[hybrid DFT (HSE06)] (110) intermetallic Nb₃Rh surface [Fm3̄m], 6.8 Å film: electronic density of states near the Fermi level (within about 0.2 eV) = 0.802 states/eV per atom
[hybrid DFT (HSE06)] InSb-IV [Cmcm], substitutional iridium impurity at the indium site (IrIn) (site 1 of 2), 1 in 12 (remark: doubtful: it includes the strain energy of another functional's geometry): energy of substitution = 0.78 eV
[DFT (r2SCAN)] CaRuGa2 [R-3m]: atomic volume = 20.1 Å3/atom
[hybrid DFT (HSE06)] intermetallic SrRuIrGa₂ [I4̄m2], neutral iridium antisite on the gallium site (IrGa), 25-atom cell, from the pure elements (remark: doubtful: it includes the strain energy of another functional's geometry): E_form = 1.66 eV
[DFT (r2SCAN)] Cu₂CdGeSe₄ [Pc], neutral copper antisite on the germanium site (CuGe), 32-atom cell: average displacement of first-nearest-neighbor atoms away from the defect site = -0.023 Å, maximum host-atom displacement = 0.149 Å
[r2SCAN+D3(BJ)] Nb₃S₄ (niobium sulfide) [P3̄m1], 2D sheet, 1 layer: electronic density of states near the Fermi level (within about 0.2 eV) = 0.257 states/eV per atom
[DFT (r2SCAN)] RhCo3Pt [R3m], (11-20) surface, 3.9 Å film: surface energy = 2.25 J m-2
[hybrid DFT (HSE06)] body-centered cubic Na: calculated band gap = 0.00 eV [measured: band gap 0 eV (bcc, a metal, no gap)]
[r2SCAN+D4] MgZn₂Te₃ (magnesium zinc telluride) [I4̄m2], (100) face, 8.7 Å film: calculated band gap = 2.47 eV
[HSEsol] V4MnAl [P4/mmm], (110) surface, 8.4 Å film (remark: doubtful: it includes the strain energy of another functional's geometry): surface energy = 2.66 J m-2
[N12] CsLiHgSe₂ (cesium lithium mercury selenide) [I4̄m2]: atomic volume = 28.6 Å3/atom
[hybrid DFT (HSE06)] (100) Sc₅Se₄S surface [I4/m], 8.5 Å film: vacuum work function = 2.73 eV
[PET-OMat-S (machine-learned potential)] Bi₄Sb₂SeTe₈, neutral bismuth vacancy (VBi) (next to 2 Se and 4 Te) in a sheet, 30-atom cell, from the pure elements (remark: doubtful: the cell, or its vacuum, may be too small for this result): E_form = 1.49 eV
[vdW-DF-cx] CsCl-type TiRu, substitutional rhodium impurity at the ruthenium site (RhRu), 1 in 16 (remark: doubtful: it includes the strain energy of another functional's geometry): energy of substitution = -0.06 eV
[DFT (r2SCAN)] Mo₃Re₂S₇Te₃ [Cm]: calculated band gap = 0.15 eV
[DFT (r2SCAN)] intermetallic Sc₄PdZnGa₂, film with its surfaces parallel to the (112̄0) planes, about 9 Å thick ({110} on the underlying cubic axes), with Sn for the outermost Ga: vacuum work function = 4.23 eV
[DFT (PBEsol)] Cu₂B₂SSe₃ [C2], substitutional phosphorus impurity at the sulfur site (PS), 1 in 4 (remark: doubtful): total spin magnetic moment of the cell = 0.142 Bohr magnetons, maximum spin magnetic moment on a single atom = 0.021 Bohr magnetons
[DFT (r2SCAN)] PtSnTe (platinum tin telluride) [Pca2₁]: formation enthalpy = -0.57 eV atom⁻¹
[mTASK] tetragonal BiOBr [P4/nmm], sheet, 3 layers: calculated band gap = 3.69 eV [measured: bulk BiOBr (P4/nmm): band gap 2.77 eV]
[hybrid DFT (HSE06)] NbPdSi (niobium palladium silicide) [Pnma], (110) face, 8.1 Å film: electronic density of states near the Fermi level (within about 0.2 eV) = 0.477 states/eV per atom
[DFT (r2SCAN)] HfTi4NbN6 [P4mm], neutral Nb-on-Ti antisite (site 1 of 4), 48-atom cell: electronic density of states near the Fermi level (within about 0.4 eV) = 0.397 states/eV per atom
[DFT (r2SCAN)] TaAgS₂ (tantalum silver sulfide) [P6₃/mmc], (101̄0) face, 8.5 Å film: mean NN distance = 2.423 Å, vertical distance between the film's topmost and bottommost nuclei = 7.059 Å, shortest interatomic distance = 2.395 Å
[rev-vdW-DF2] Sc6RuTe2 [P31m], Hf substituting for Sc (11-fold site), 1 in 18 (remark: doubtful: it includes the strain energy of another functional's geometry): energy of substitution = 0.78 eV
[hybrid DFT (HSE06)] (100) Cu₂AlTeSe₂ surface [Cmc2₁], 11.8 Å film: electronic density of states near the Fermi level (within about 0.2 eV) = 0.461 states/eV per atom
[HISS] SnGeSe₃ [P2₁/c], 2D sheet, 2 layers: electron affinity = 3.87 eV
[DFT (PBEsol)] Hf3Zr2S9Se [P3m1], P substituting for S (site 7 of 9), 1 in 27 (remark: doubtful): total spin magnetic moment of the cell = 0.108 Bohr magnetons, maximum spin magnetic moment on a single atom = 0.047 Bohr magnetons
[DFT (r2SCAN)] BiVO₄ (bismuth vanadium oxide) [Pbcn]: calculated minimum vertical band gap = 2.880 eV
[DFT (r2SCAN)] ζ′-Au₅Sn, substitutional bismuth impurity at the tin site (BiSn), 1 in 4: electronic density of states near the Fermi level (within about 0.4 eV) = 0.283 states/eV per atom
[DFT (LDA)] intermetallic Ag₂In [Cmcm]: electronic density of states near the Fermi level (within about 0.2 eV) = 0.276 states/eV per atom
[DD-RSH-CAM] geikielite (MgTiO3) [R-3], In substituting for Ti, 1 in 8: calculated widest band gap in the vicinity of the Fermi level = 5.100 eV, calculated HOMO-LUMO gap = 0.000 eV, total spin magnetic moment of the cell = 1 Bohr magnetons, maximum spin magnetic moment on a single atom = 0.260 Bohr magnetons [measured: undoped MgTiO3 (R-3): band gap 3.7 eV (298 K)]
[DFT (r2SCAN)] (010) InAl₃As₃Sb surface [Cm], 4.2 Å film: surface energy = 0.56 J m-2
[optB86b-vdW] RbLi2YCl6 [R-3], (11-20) surface, 13.0 Å film: electron affinity = 2.68 eV